First-principles data

r²SCAN predicts that monoclinic SrNiCuAu in Pc, monoclinic (2 + 2 superlattice) has an avg. distance from Cu to its 6 NNs of 2.486 Å and an avg. distance from Au to its 6 NNs of 2.633 Å.